{"compound": "amorphous Si0.84P0.16O2.08", "method": "r2SCAN meta-GGA", "remark": "a learned potential made the glass", "static dielectric constant": 3.94}